Hg3Pt2Sr (P6/mmm, no. 191), on the lattice of SrPt2Zn3
functional: GGA-PBEsol
theoretical band-gap energy: 0.00 eV

Mo2Pb3Sb (Fmm2)
functional: LDA (VWN)
theoretical band-gap energy: 0.00 eV

F4PTl (C2, no. 5)
functional: r2SCANh
theoretical band-gap energy: 5.14 eV

As2Cd2CsRb (P-3m1, no. 164)
functional: MS2
theoretical band-gap energy: 0.00 eV